Computed values

Compound; Symmetry; Method; Absolute VBM offset between spin channels [eV]
CaScAl3O7; P-1; a calculation of effective masses (r²SCAN on HSE06's structure, without spin-orbit coupling); 0.00